{"compound": "NiPt2Co", "space_group": "P2/m", "method": "SevenNet-l3i5 (machine-learned potential)", "frequency of the lowest Γ-point optical mode (negative values denote imaginary frequencies) [cm⁻¹]": 28.08}
{"compound": "V2ZrS4Se2", "space_group": "P-3m1", "system": "(0001) in-plane biaxial strain of -0.75%", "method": "r²SCAN+rVV10", "frequency of the lowest Γ-point optical mode (negative values denote imaginary frequencies) [cm⁻¹]": 27.61}
{"compound": "Zr2VCN", "space_group": "C2", "method": "MACE-MPA-0 (machine-learned potential)", "frequency of the lowest Γ-point optical mode (negative values denote imaginary frequencies) [cm⁻¹]": 109.8}
{"compound": "SnPt2TiCa", "space_group": "I-4m2", "method": "PET-OMat-S (machine-learned potential)", "frequency of the lowest Γ-point optical mode (negative values denote imaginary frequencies) [cm⁻¹]": 77.04}
{"compound": "ordered CdS0.75Te0.25", "space_group": "Cmmm", "method": "SevenNet-0 (machine-learned potential)", "frequency of the lowest Γ-point optical mode (negative values denote imaginary frequencies) [cm⁻¹]": -49.66}
{"compound": "CuAu5", "space_group": "P4/mmm", "method": "EAM (force field)", "frequency of the lowest Γ-point optical mode (negative values denote imaginary frequencies) [cm⁻¹]": 43.48}
{"compound": "Zr3Ti3Te4", "space_group": "Amm2", "system": "+1% uniaxial strain along [100]", "method": "r²SCAN+D3(BJ)", "frequency of the lowest Γ-point optical mode (negative values denote imaginary frequencies) [cm⁻¹]": 62.76}
{"compound": "GaAlIn2P3As", "space_group": "Cm", "system": "(010) in-plane biaxial strain of +1%", "method": "r²SCAN", "frequency of the lowest Γ-point optical mode (negative values denote imaginary frequencies) [cm⁻¹]": 68.79}
{"compound": "InSr2Ba", "space_group": "I4/mmm", "method": "HSE", "frequency of the lowest Γ-point optical mode (negative values denote imaginary frequencies) [cm⁻¹]": 46.06}
{"compound": "Y2MgGeN4", "space_group": "I-42m", "method": "r²SCAN", "frequency of the lowest Γ-point optical mode (negative values denote imaginary frequencies) [cm⁻¹]": 167.2, "average high-frequency dielectric constant": 5.709, "zero-frequency electronic refractive index (directional average)": 2.389, "refractive index difference ne − no": 0.049}
{"compound": "ZnHg2Cd2Se5", "space_group": "Cm", "system": "biaxially strained by +1.5% in the (001) plane, cell otherwise fixed", "method": "Stillinger-Weber (force field)", "frequency of the lowest Γ-point optical mode (negative values denote imaginary frequencies) [cm⁻¹]": 52.86}
{"compound": "rutile SnO2", "space_group": "P4_2/mnm", "method": "GGA-PBEsol", "frequency of the lowest Γ-point optical mode (negative values denote imaginary frequencies) [cm⁻¹]": 103.6, "direction-averaged lattice contribution to the thermal conductivity at 300 K [W/(m K)]": 37.03, "in-plane (⊥ c) lattice thermal conductivity at 300 K [W/(m K)]": 31.02, "κL along the c axis at 300 K [W/(m K)]": 49.05, "isotropic average of the lattice thermal conductivity tensor at 300 K in the absence of isotopic disorder [W/(m K)]": 38.98, "experiment": "thermal conductivity = 0.29 W/(cm K), thermal conductivity = 55 W/(m K) (rutile, in the basal plane), thermal conductivity = 51.4 W/(m K) (tetragonal, single crystal, along c, 298 K, laser flash)"}
{"compound": "Ga2MoVZr2", "space_group": "P-4m2", "method": "GGA-PBEsol", "frequency of the lowest Γ-point optical mode (negative values denote imaginary frequencies) [cm⁻¹]": 113.1}
{"compound": "Rh3Sn", "space_group": "I4/mmm", "method": "HISS", "frequency of the lowest Γ-point optical mode (negative values denote imaginary frequencies) [cm⁻¹]": 102.1}
{"compound": "Pt5IrNb2", "space_group": "I4/mmm", "system": "uniaxial [100] strain of -3%, laterally clamped", "method": "GGA-PBEsol", "frequency of the lowest Γ-point optical mode (negative values denote imaginary frequencies) [cm⁻¹]": 72.93}
{"compound": "Zn2ScLa", "space_group": "P4/mmm", "method": "BEEF-vdW", "frequency of the lowest Γ-point optical mode (negative values denote imaginary frequencies) [cm⁻¹]": 106.2}